Task: estimate the r²SCAN+rVV10 result for Be₅F₁₂LiNO (P1, no. 1).
Answer: net magnetic moment μ 0.0 μB/atom

Q: What does r²SCAN give for B₆Li₂ScTi (P3m1, no. 156)?
A: The net magnetic moment μ is 0.0 μB/atom.

Q: What does r²SCAN+rVV10 give for Co₅Ge₅Hf₃Li₃Ta₂ (R3m, no. 160)?
A: The net magnetic moment μ is 0.0 μB/atom.

Task: estimate the HSE result for rock-salt lutetium nitride.
Answer: net magnetic moment μ 0.0 μB/atom

Task: estimate the r²SCAN+rVV10 result for Ba₂BiCdO₆ (Fm3̄m, no. 225).
Answer: net magnetic moment μ 0.0 μB/atom

Task: estimate the r²SCANh result for AuIr₄Li₅Sc₄Sn₅W (I4̄, no. 82).
Answer: net magnetic moment μ 0.0 μB/atom

Q: What does r²SCAN give for B₂CsO₆Ta (Pmn2₁, no. 31)?
A: The net magnetic moment μ is 0.0 μB/atom.

Task: estimate the r²SCAN+U result for La2Gd2Cu2ZrTiO12 (P21).
Answer: net magnetic moment μ 0.0 μB/atom